Formula, Space group, System, Theory, Remark, Surface energy σ [J/m^2]
cubic NiRhZn2, "Fm-3m, No. 225", "(110)-oriented surface, 8.2 Å film", DFT (LDA), doubtful: it includes the strain energy of another functional's geometry, 2.04
CaTaGe, P4/nmm, "(101) surface, 3.6 Å film", optPBE-vdW, doubtful: it includes the strain energy of another functional's geometry, 1.61
tetragonal AlScZr, "I4mm, No. 107", "(110)-oriented surface, 11.1 Å film", DFT-HSE06, doubtful: it includes the strain energy of another functional's geometry, 1.57
Co2Pt3Cu, P4/mmm, "(101) surface, 10.4 Å film", AM05, doubtful: it includes the strain energy of another functional's geometry, 2.45
rhombohedral Al4PtRu3, "R-3m, No. 166", "(11-20)-oriented surface, 8.4 Å film", DFT-HSE06, doubtful: it includes the strain energy of another functional's geometry, 2.52
ThCr2Si2-type SrCo2Si2, I4/mmm, "(100) surface, 7.8 Å film", DFT-PBEsol, -, 1.63
cubic AlCuHfRh, "F-43m, No. 216", "(110)-oriented surface, 8.8 Å film", DFT-r2SCAN, -, 1.79
tetragonal CrW, "P4/nmm, No. 129", "(001)-oriented surface, 6.0 Å film", SevenNet-0 (machine-learned potential), -, 3.91
Ti2Ni2Sn, P42/mnm, "(100) surface, 13.5 Å film", DFT-r2SCAN, -, 2.05
monoclinic Ni7Zn3, "C2/m, No. 12", "(010)-oriented surface, 7.2 Å film", DFT-r2SCAN, doubtful, 2.10
Hf2Co3Al, P63/mmc, "(10-10) surface, 13.0 Å film", AM05, doubtful: it includes the strain energy of another functional's geometry, 2.90
orthorhombic AlBInP3, "Pmn21, No. 31", "(100)-oriented surface, 11.1 Å film", DFT (LDA), doubtful: it includes the strain energy of another functional's geometry, 0.79
tetragonal CoSb2Sm, "P4/nmm, No. 129", "(100)-oriented surface, 4.3 Å film", vdW-DF2, doubtful: it includes the strain energy of another functional's geometry, 0.44
tetragonal CaGe2PtSi, "I4mm, No. 107", "(100)-oriented surface, 4.4 Å film", DFT (LDA), doubtful: it includes the strain energy of another functional's geometry, 1.10
Pd3Ge, Pnma, "(010) surface, 11.6 Å film", DFT-PBEsol, -, 1.86
CsBaIrH6, F-43m, "(110) surface, 8.8 Å film", vdW-DF, -, 0.36
La3Ni7Cu2, C2/m, "(100) surface, 12.3 Å film", DFT-r2SCAN, -, 1.38
Au8Ge, I4/mmm, "(110) surface, 12.3 Å film", DFT-HSE06, doubtful: it includes the strain energy of another functional's geometry, 0.94
orthorhombic ordered PbSe0.75Te0.25, "Imm2, No. 44", "(100)-oriented surface, 15.5 Å film", DFT-PBEsol, doubtful, 0.18
monoclinic NiPt3W, "C2/c, No. 15", "(001)-oriented surface, 8.8 Å film", SevenNet-0 (machine-learned potential), -, 1.61
rhombohedral As3Ga4InN2, "R3m, No. 160", "(11-20)-oriented surface, 5.6 Å film", HSEsol, doubtful: it includes the strain energy of another functional's geometry, 0.41
La2FeCoO6, R-3, "(11-20) surface, 10.9 Å film", DFT-HSE06, -, 1.06
CuIn3, P21/m, "(010) surface, 15.8 Å film", BEEF-vdW, doubtful: it includes the strain energy of another functional's geometry, 0.46
orthorhombic BaRuY3, "Pmma, No. 51", "(001)-oriented surface, 19.9 Å film", DFT-r2SCAN, -, 0.59
CaTiN2, Pmmn, "(100) surface, 9.0 Å film", PET-OMAD-S (machine-learned potential), -, 1.29
tetragonal GeLaMn2Si, "I4mm, No. 107", "(100)-oriented surface, 6.0 Å film", DFT-HSE06, doubtful: it includes the strain energy of another functional's geometry, 1.51
rhombohedral AsCsPb, "R3m, No. 160", "(010)-oriented surface, 15.3 Å film", DFT (LDA), doubtful: it includes the strain energy of another functional's geometry, 0.42
CuGaAl, P4/nmm, "(100) surface, 22.4 Å film", DFT-PBEsol, -, 1.31
orthorhombic AgBiIn, "Immm, No. 71", "(100)-oriented surface, 6.2 Å film", PET-OMat-S (machine-learned potential), -, 0.45
CaLaAgTe3, P21/m, "(010) surface, 10.8 Å film", DFT-r2SCAN, -, 0.66
orthorhombic Ge3NiY, "Cmmm, No. 65", "(100)-oriented surface, 8.1 Å film", PET-OMAD-S (machine-learned potential), -, 1.21
tetragonal CoNi4Rh4, "I4/mmm, No. 139", "(110)-oriented surface, 10.8 Å film", TM, doubtful: it includes the strain energy of another functional's geometry, 2.80